{"compound": "cubic NiAl", "space_group": "Pm-3m", "system": "step along [011] on the Al-ended (100) surface, unreconstructed, one layer high, from the vicinal (5 -1 1) surface with terraces 10.1 Å wide, third lowest-energy edge termination in PBEsol at midway chemical potentials, whose least coordinated atom is Al with 4 neighbours, with 1 more Al atom per period than the crystal and its terraces would have", "method": "PBEsol", "remark": "such dipoles came out smaller than the few measured ones", "step dipole moment per repeat unit (positive when it reduces the work function) [D]": -0.195}